First-principles data

r2SCAN+D4 predicts that the Ga(Cd) defect in orthorhombic ordered Cd0.4Zn0.6O in Imm2 (1 of 6 replaced) has a substitution energy of -1.6 eV.